Computed values

hexagonal La2O3 [P-3m1], C on La's site, net spin 1 μB at charge -4 and 0 μB at charge -5 / HISS (remark: the same atoms are lower as another defect; an unsure charge correction; the host also self-traps holes; such values missed their lab check) / emission width at 0 K (hole capture at charge -5) 0.43 eV
c-Si, substitutional gold next to the carbon interstitial (Au_{Si}–C_{i}), net magnetization 1 μB (q = 0), 0 μB (q = -1) / DD-r2SCAN (remark: the spin is unsure; the same atoms are lower as another defect; may be a broken-symmetry spin state; such values missed their lab check) / emission width at 0 K (electron capture at charge 0) 0.10 eV / emission width at 0 K (hole capture at charge -1) 0.10 eV
wurtzite AlN, rhenium substitutional on aluminum (ReAl), net magnetization 1 μB (q = +1), 0 μB (q = 0) / r2SCAN (remark: such values missed their lab check) / emission width at 0 K (electron capture at charge +1) 0.45 eV / emission width at 0 K (hole capture at charge 0) 0.47 eV
C-type Y2O3, hydrogen interstitial (H_{i}), net magnetization 0 μB (q = +1), 1 μB (q = 0) / r2SCAN (remark: one charge is never the lowest (negative U); the host also self-traps holes; such values missed their lab check) / emission width at 0 K (hole capture at charge 0) 0.55 eV
InGaZnO4 [P2/m, no. 10], aluminum substitutional on gallium next to the fluorine interstitial (Al_{Ga}–F_{i}), ordered cation arrangement, net magnetization 1 μB (q = 0), 0 μB (q = -1) / HISS (remark: such values missed their lab check) / emission width at 0 K (electron capture at charge 0) 0.50 eV
sinoite (Si2N2O), bismuth substitutional on silicon (BiSi), net magnetization 0 μB (q = +1), 1 μB (q = 0) / HISS (remark: such values missed their lab check) / emission width at 0 K (electron capture at charge +1) 0.53 eV / emission width at 0 K (hole capture at charge 0) 0.56 eV
monoclinic HfO2 [P21/c], Si on Hf's site next to interstitial H, net spin 0 μB at charge +1 and 1 μB at charge 0 / HISS (remark: one charge is never the lowest (negative U); one vibration describes it poorly; the host also self-traps holes; such values missed their lab check) / emission width at 0 K (hole capture at charge 0) 0.51 eV
monoclinic Ga2O3, zirconium substitutional on gallium next to an oxygen vacancy defect (ZrGa–VO), Ga site with 6 O neighbours at a mean 2.00 Å and O site with 3 Ga neighbours at a mean 1.87 Å, magnetic moment 1 μ_B at q = +2 and 0 μ_B at q = +1, metastable configuration at q = +2 / HSE06 (remark: one charge is never the lowest (negative U); the pair isn't bound at some charges; such values missed their lab check) / emission width at 0 K (electron capture at charge +2) 0.53 eV
rutile SnO2 [P4_2/mnm, no. 136], carbon substitutional on oxygen (CO), total spin moment of 1 μB in the +5 charge state and 0 μB in the +4 charge state, with a metastable structure in the +5 charge state / HSE06 (remark: it has rearranged away from the named sites; one charge is never the lowest (negative U); the same atoms are lower as another defect; a lower electronic state was found; an unsure charge correction; such values missed their lab check) / emission width at 0 K (electron capture at charge +5) 0.38 eV
wurtzite GaN [P63mc], Zn on Ga's site next to a vacancy of Ga, net spin 3 μB at charge -1 and 2 μB at charge -2 / HISS (remark: the spin is unsure; the pair isn't bound at some charges; such values missed their lab check) / emission width at 0 K (electron capture at charge -1) 0.44 eV / emission width at 0 K (hole capture at charge -2) 0.41 eV
α-Al2O3, tungsten interstitial (W_{i}), net magnetization 2 μB (q = +2), 1 μB (q = +1) / HSE06 (remark: such values missed their lab check) / emission width at 0 K (electron capture at charge +2) 0.73 eV / emission width at 0 K (hole capture at charge +1) 0.73 eV
zinc-blende SiGe, gold substitutional on silicon (AuSi), ordered-alloy cell, N↑ − N↓ equivalent to 0 μB with defect charge -1 and 1 μB with defect charge -2 / HISS (remark: the spin is unsure; the same atoms are lower as another defect; such values missed their lab check) / emission width at 0 K (hole capture at charge -2) 0.10 eV